Simulation summary

crystal, space group, case, theory, remark, result
Ti2ZrHfGe8, "Pmm2, #25", superlattice period 2 + 2, DFT-r2SCAN, -, volume 17.0 Å³ per atom
SnPb3Se4, "Pmm2, #25", -, PET-OMAD-S (machine-learned potential), -, formation energy -0.51 eV per atom
Hf4Mo, C2/m, -, DFT-r2SCAN, -, lattice constant a 14.09 Å; lattice constant b 4.828 Å; lattice constant c 3.125 Å; density 12.96 g/cm³; mean distance to the nearest neighbour 2.765 Å; β of the conventional cell 102.4 °
ZnRbP, "P6_3/mmc, #194", -, PET-MAD-S 1.6+D3(BJ) (machine-learned potential), -, volume 25.3 Å³ per atom
TiCo2Cu, P4/mmm, -, DFT-PBEsol, -, volume 11.3 Å³ per atom
ordered Ta0.5Nb0.5B2, "P6/mmm, #191", superlattice period 1 + 1, BEEF-vdW, -, density of states within about 0.4 eV of the Fermi level 0.340 states/eV per atom; shear modulus (Hill average) 204.7 GPa; Young's modulus (Hill average) 499.4 GPa; elastic constant C11 598.1 GPa; elastic constant C13 193.2 GPa; elastic constant C33 444.9 GPa
TiHfCa2Sb4, "P2/m, #10", superlattice period 1 + 1, r2SCAN-L, -, density of states within about 0.4 eV of the Fermi level 0.370 states/eV per atom
FeZnNa2F6, "C2/m, #12", superlattice period 1 + 1, MACE-MPA-0 (machine-learned potential), -, bulk modulus 53 GPa
InNb2Ta, "P2/m, #10", superlattice period 1 + 1, vdW-DF-cx, -, theoretical band gap 0.00 eV
CoRuHfSc, "P4mm, #99", -, DFT-r2SCAN, -, volume 16.2 Å³ per atom
Hg2CdMgSe4, "Pmm2, #25", -, DFT-r2SCAN, -, formation energy -0.67 eV per atom
Al3Cu2, "P-3m1, #164", -, DFT (LDA), doubtful: it includes the strain energy of another functional's geometry, formation energy -0.19 eV per atom
SrNa2SeS, "P3m1, #156", superlattice period 3 + 3, DFT-r2SCAN, -, formation energy -1.71 eV per atom
Nb5Ta, "P-3m1, #164", -, SOGGA, -, density of states within about 0.4 eV of the Fermi level 1.376 states/eV per atom
Cu2BeSiSe2S2, "Amm2, #38", superlattice period 1 + 1, rMS-RPBEl, doubtful: the gap is so narrow that the bands may be crossed or inverted, theoretical band gap 0.08 eV
Cu4Ge2Se3S3, Pmm2, 1 + 1 superlattice, HLE17, -, density of states within about 0.4 eV of the Fermi level 0.141 states/eV per atom
Ga2Pt4VZr, "P-6m2, #187", superlattice period 1 + 1, DFT-r2SCAN, -, density of states within about 0.4 eV of the Fermi level 0.463 states/eV per atom; shear modulus (Hill average) 48.06 GPa; Young's modulus (Hill average) 133.6 GPa; highest zone-centre vibration of the computed cell 233.5 cm⁻¹; Poisson's ratio (Hill average) 0.390; longitudinal speed of sound in a polycrystal 4.443 km/s
BiGd4SbO4, "P4/mmm, #123", superlattice period 1 + 1, DFT-PBEsol, -, theoretical band gap 0.00 eV
Ag2YbLiSb2, "P-3m1, #164", -, DFT-PBEsol, "doubtful: the average over energy may be far from the value at the Fermi level itself, and can even change the other way", density of states within about 0.4 eV of the Fermi level 1.982 states/eV per atom
Co8VNbLu2, "P-4m2, #115", superlattice period 1 + 1, DFT-PBEsol, doubtful, magnetic moment 0.14 μB per atom
CaYSe2, P4/mmm, -, MACE-MPA-0 (machine-learned potential), -, volume 24.9 Å³ per atom
AuCuPtTi, "I-4m2, #119", -, EAM (force field), doubtful: it relaxed to a cell whose proportions differ from the given one's by over 8%, bulk modulus 164 GPa
ordered Ta0.5Nb0.5Pd3, "Pmm2, #25", superlattice period 1 + 1, DFT-HSE06, doubtful: it includes the strain energy of another functional's geometry, formation energy -0.57 eV per atom
Rb2LaReN4, I-4, -, DFT-PBEsol, -, volume 21.1 Å³ per atom